| compound | space group | case | method | remark | surface energy [J m-2] |
|---|---|---|---|---|---|
| CdZn4SSe4 (100) surface | #119 | 4.0 Å film | HSE12 | doubtful: it includes the strain energy of another functional's geometry | 0.3 |
| Ti2Co2NiSi4 | P-3m1 | (11-20) surface, 7.6 Å film | DFT (LDA) | doubtful: it includes the strain energy of another functional's geometry | 2.2 |
| MgCdS2 | Pna21 | (100) surface, 10.6 Å film | DFT-PBEsol | - | 0.5 |
| MgSc4Ag (110) surface | #123 | 9.2 Å film | DFT-r2SCAN | - | 1.1 |
| LaAu2Zn2 (100) surface | #139 | 6.1 Å film | DFT-PBEsol | - | 1.2 |
| TaRuFeAl (110) surface | #216 | 8.5 Å film | PET-OMat-S+D3(BJ) (machine-learned potential) | - | 3.3 |
| Cu3O2F2 | P21/c | (010) surface, 12.0 Å film | DFT-r2SCAN | - | 0.8 |
| Y2SnC (11-20) surface | #166 | 7.2 Å film | PET-OMat-S (machine-learned potential) | - | 1.0 |
| Rh3Al4 (0001) surface | #166 | 13.4 Å film | WC | doubtful: it includes the strain energy of another functional's geometry | 1.6 |
| PdNiSb | F-43m | (110) surface, 10.4 Å film | DFT-HSE06 | doubtful: it includes the strain energy of another functional's geometry | 1.1 |
| CoPd3 (100) surface | #139 | 3.8 Å film | DFT-PBEsol | - | 1.9 |
| YSc4N5 (100) surface | #87 | 3.6 Å film | DFT-r2SCAN | - | 1.7 |
| MgNi6Ga8 (10-11) surface | #148 | 11.2 Å film | r2SCAN-L | doubtful: it includes the strain energy of another functional's geometry | 1.6 |
| YGa3Al2 (11-20) surface | #164 | 4.5 Å film | vdW-DF-C09 | doubtful: it includes the strain energy of another functional's geometry | 1.2 |
| HfZr2TiO8 (010) surface | #44 | 10.1 Å film | SevenNet-0 (machine-learned potential) | doubtful: a label or description may not fit the structure that was computed | 0.9 |
| Ca4ZrPd5 (101) surface | #123 | 10.1 Å film | DFT-HSE06 | doubtful: it includes the strain energy of another functional's geometry | 1.2 |
| Hf6ZnSn2 | P-62m | (10-10) surface, 19.8 Å film | DFT-PBEsol | - | 2.0 |
| Ni2Cu13 (001) surface | #2 | 13.9 Å film | HISS | doubtful: it includes the strain energy of another functional's geometry | 1.9 |
| Sc2InN3 (100) surface | #129 | 6.4 Å film | SevenNet-0 (machine-learned potential) | - | 1.8 |
| InSn2Sb (110) surface | #122 | 9.3 Å film | DFT (LDA) | doubtful: it includes the strain energy of another functional's geometry | 0.6 |
| Fe2Ge (10-10) surface | #189 | 5.7 Å film | DFT-r2SCAN | - | 1.6 |
| LaCo2AsN | Cmcm | (100) surface, 3.7 Å film | WC | doubtful: it includes the strain energy of another functional's geometry | 1.6 |
| SrTe (strontium telluride) | #194 | (10-10)-oriented surface, 11.9 Å film | PBEsol+D3(BJ) | - | 0.8 |
| ZrRuIn (010) surface | #63 | 11.8 Å film | PET-OMat-S (machine-learned potential) | - | 0.6 |